Calculated properties

Q: What does GGA-PBEsol give for the InGaSbAs (11-20) surface (space group P3m1, #156) (4.4 Å film)?
A: The CBM depth below vacuum is 3.72 eV.

Task: estimate the GGA-PBE result for the Cu<sub>3</sub>In<sub>2</sub>AlO<sub>6</sub> (010) surface (space group C2/m, #12) (14.4 Å film).
Answer: CBM depth below vacuum 3.89 eV

Task: estimate the PBEsol+D3(BJ) result for a 2D form of BiSb<sub>3</sub>TeSe<sub>5</sub>.
Answer: CBM depth below vacuum 5.13 eV

Task: estimate the r²SCAN result for the monoclinic KO<sub>3</sub>Cl (010) surface (11.2 Å film).
Answer: CBM depth below vacuum 1.27 eV